Task: estimate the HSE06 hybrid DFT result for substitutional Li on the Cd site (LiCd) in orthorhombic rubidium cadmium chloride RbCdCl3 (Pnma, no. 62).
Answer: transition level ε(+/0) measured from the VBM 0.94 eV, transition level ε(+/0) measured down from the CBM 4.18 eV, transition level ε(0/-) measured from the VBM 1.04 eV and transition level ε(0/-) measured down from the CBM 4.08 eV

Task: estimate the HSE06 hybrid DFT result for the vacancy-H pair (V(N)–H(i)) in sinoite (Si2N2O) (remark: v_N–H_i(0) can rearrange into a lower defect; v_N–H_i can rearrange into a lower defect).
Answer: transition level ε(2+/0) measured from the VBM 1.81 eV, transition level ε(2+/0) measured down from the CBM 4.80 eV, transition level ε(0/2-) measured from the VBM 5.05 eV and transition level ε(0/2-) measured down from the CBM 1.56 eV